At the r2SCAN level, the (100) surface of TaW3 (Fm-3m) (ending in 2 W over TaW and, on the other side, ending in TaW over 2 W) shows a mean E_surf of 4.34 J m-2 and a half the trace of the mean surface stress tensor (tensile positive) of 2.7 N/m.

According to r2SCAN, Hf6PtAl2 (11-20) (P-62m) (Hf termination above 2 Hf) has an E_vac − EF of 4.0 eV.